Computed values

Q: What does HSE give for interstitial carbon near the 4H-SiC(0001)/Al2O3 interface (0.6 Å into the amorphous Al2O3 from interface 2, the C face, (000-1), of 4H-SiC against Al2O3, bonded to 1 C + 1 O at charge +2, bonded to 1 Al + 1 C + 1 O at charge -4) (remark: one site in one model; this method missed its lab check)?
A: The C-13 A_iso for the atom with the most unpaired spin in the -3 charge state is 99.0 MHz.

Q: What does HSE give for C on Si's site near the interface of SiO2 on the polar faces of 4H-SiC (model 3) (3.2 Å into the 4H-SiC from interface 1, the Si face, (0001), of 4H-SiC against SiO2, at a site bonded to 4 C) (remark: one site in one model; this method missed its lab check)?
A: The C-13 A_iso for the atom with the most unpaired spin in the -1 charge state is 191.5 MHz.